Simulation summary

## an N vacancy with added O near the interface of SiO2 on Si3N4, 1.8 Å into the amorphous Si3N4 from interface 1
HISS results
remark: one site in one model; shallow levels aren't counted
stable charge state at the VBM of amorphous Si3N4: 1 e
stable charge state at the CBM of amorphous Si3N4: -1 e